Calculated properties

We ran RPBE//r²SCAN+rVV10 on the reaction Al(C2H5)2* + F* + Zn(C2H5)2(g) → Al(C2H5)3* + ZnF(C2H5)(g) at a top Al atom (originally bonded to 3 O and 3 F) on (0001) surface of fluorinated α-Al2O3, 15.3 F atoms/nm² (lateral cell area of 1.37 nm²) (remark: not checked against measurements) and found that its reaction energy of the ligand's uptake is 0.55 eV. We ran HSE06+rVV10 on r²SCAN+rVV10 geometries on Fe adatom on free-standing single-layer hexagonal BN with a four-atom vacancy (one N plus its three nearest neighbours) and 6 O-substituted rim atoms (remark: not checked against measurements) and found that its barrier to pass through the sheet from where it lands is 0.59 eV. We ran CCSD(T)//ωB97X-D3(BJ) on the gas-phase reaction of CuI with SiH3 to give atomic copper and SiH3I (remark: the same calculation in ωB97M-V missed its lab check on transition metals' reaction enthalpies) and found that its reaction enthalpy at 298 K is -31.0 kJ/mol. We ran B3LYP-D4/C-PCM with no outer waters on the [Sn(C6H6O7)(OH)2(H2O)2] species in an aqueous medium (distorted octahedral, singlet, ligand bound by 1 alcohol O and 1 carboxyl O, protonated at carboxyl O ×2; ligand, in any protonation state: citrate) and found that its highest harmonic wavenumber is 3780 cm-1. We ran PBEsol on the Σ55 (9-52)[11-2] symmetric tilt grain boundary in fcc Cu (remark: the same calculation in r2SCAN missed its lab check; may depend on the cell's size) and found that its grain boundary energy is 0.908 J/m². We ran r²SCAN-D4//ωB97X-D3(BJ) on dissociative ionization of gaseous TiCl2(OH)2 by electron impact to give TiCl2(OH) + OH⁺ + 2 e⁻ (remark: not checked against measurements) and found that its thermochemical threshold energy at 0 K is 17.58 eV. We ran PBEsol on Ruddlesden-Popper Sr3Ti2O7 with 2 La for Sr and 2 Na for Sr in 2 formula units (lowest arrangement found, stress-free, space group Cc, the ideal Ruddlesden-Popper cell's axes a ≤ b) (remark: the same calculation in r2SCAN+rVV10 missed its lab check; the cell is polar, so this may be a frozen ferroelectric's response) and found that its soft-mode frequency along a is 85 cm-1, its soft-mode frequency along b is 85 cm-1, its soft-mode frequency along c is 160 cm-1, its soft-mode share of the ionic permittivity along a is 0.10, its soft-mode share of the ionic permittivity along b is 0.10 and its soft-mode share of the ionic permittivity along c is 0.11. We ran ωB97M-V//ωB97X-D3(BJ) on the SF5 + SF5 dissociation channel of the isolated S2F10 molecule (parent molecule: disulfur decafluoride) (remark: not checked against measurements) and found that its bond dissociation energy at 0 K is 1.63 eV. When solid C14H42Si7 (SMILES C[Si](C)(C)[Si]1([Si](C)(C)C)[Si](C)(C)[Si](C)(C)[Si](C)(C)[Si]1(C)C) (molecular solid, space group C2, 2 formula units in the primitive cell) is calculated with PBE0-D4//rev-vdW-DF2 (remark: the same calculation in rev-vdW-DF2 missed its lab check on differences between like compounds), the static sublimation energy (no vibrations) is 102.2 kJ/mol, the sublimation enthalpy at 298 K (estimated as the static energy minus 2RT) is 97.3 kJ/mol and the D4 dispersion part of the static sublimation energy is 125.6 kJ/mol. We ran r²SCAN on Cl-decorated O vacancy near the interface of amorphous SiO2 on amorphous InGaZnO4 (interface model 2) (0.5 Å from interface 1 on the amorphous InGaZnO4 side) (remark: one site in one model; includes a wider rearrangement of the stack; a lower structure may be missing; not checked against measurements) and found that its binding energy (positive if bound) relative to a free Cl atom (Fermi level at the VBM of amorphous InGaZnO4) is 2.39 eV, its binding energy (positive if bound) relative to a free Cl atom (Fermi level at mid-gap of amorphous InGaZnO4) is 3.15 eV and its binding energy (positive if bound) relative to a free Cl atom (Fermi level at the CBM of amorphous InGaZnO4) is 3.90 eV. We ran HSE06 on vanadium on Mo's site in free-standing monolayer MoS2 (2H) under 2% biaxial compression (remark: such sites, shapes and spins missed their lab check) and found that its net spin moment (charge +1) is 2 μB, its distance from the V atom to its nearest neighbour, S (charge +1) is 2.32 Å, its Bader charge of the V atom (charge +1) is 1.45 e, its net spin moment (charge 0) is 1 μB, its distance from the V atom to its nearest neighbour, S (charge 0) is 2.29 Å and its Bader charge of the V atom (charge 0) is 1.45 e. When the reaction Mo(CO)6 → Mo(CO)5* + CO* at a full inhibitor layer of butanal (bound by butanal → C4H7O* + ½ H2; 4.0 per nm²) on bare W(110) slab (lateral cell area: 1.48 nm²) is calculated with rev-vdW-DF2//r²SCAN+rVV10 (remark: not checked against measurements; the inhibitors move aside, over an unknown barrier), the reaction energy (from the separated reactants to the adsorbed products) is -0.24 eV. We ran transition-state theory on HSE06-D3(BJ)//r²SCAN+rVV10 on the reaction O-[C5H13O2Si]* + RuCp2 → O-Ru(C5H5)* + [C5H13O2Si]C5H5 (RuCp2 = bis(cyclopentadienyl)ruthenium) at a full inhibitor layer of trimethoxy(propyl)silane (bound by Si(nPr)(OMe)3 + H* → SiC5H13O2* + CH4O; 2.8 per nm²) on a-SiO2 with an OH site density of 4.1 sites/nm² (1.45 nm² supercell, gas pressure 10 Pa) (remark: not checked against measurements; from a constrained structure, not a true saddle; one patch of a glass that a learned potential made; the final products' energy is unknown; the slab has a lower form; with estimated vibrations) and found that its log10 of the net rate per site in s⁻¹, ignoring competing reactions (150 °C) is -61.5, its log10 of the net rate per site in s⁻¹, ignoring competing reactions (250 °C) is -49.9 and its log10 of the net rate per site in s⁻¹, ignoring competing reactions (350 °C) is -42.0. When the reaction AlH2(N(CH3)3)* → AlH2* + N(CH3)3* on Al-terminated γ-TiAl(110) is calculated with harmonic transition-state theory on RPBE//rev-vdW-DF2, the log10 of the forward rate constant in s⁻¹ (200 °C) is 8.6, the log10 of the forward rate constant in s⁻¹ (300 °C) is 9.5, the log10 of the forward rate constant in s⁻¹ (400 °C) is 10.1 and the log10 of the backward rate constant in s⁻¹ (300 °C, per site at unit coverages) is 9.5. We ran DD-RSH-CAM on H_{i} in rutile tin dioxide [#136] (remark: this method missed its lab check) and found that its highest stable charge is 1 e and its lowest stable charge is 0.00 e. We ran rev-vdW-DF2 on the reaction Al(CH3)3I* → Al(CH3)2I* + CH3* on Al/Sc-terminated Al3Sc(111) (remark: this method puts whole depositions too far uphill; an adsorbate has partly split) and found that its reaction energy (each species adsorbed separately) is -0.38 eV.